Calculated properties

Compound; Symmetry; Theory; Mean distance from the O site to its 4 nearest neighbours [Å]
Cu₃AsO₂Se₂; C2; r2SCAN; 2.091